DFT results

With vdW-DF-cx, we obtain for the barium zirconium tin oxide Ba4Zr3SnO12 (P4/mmm, No. 123) ((001)-plane biaxial strain: +2%) a mean electron mass of 0.58 electron masses. Calculations on wurtzite tin carbide (P6_3mc, No. 186) (+1.5% biaxial strain in (0001), no Poisson relaxation) with GLLB-SC yield a hole mass (harmonic mean over directions) of 0.168 m_e.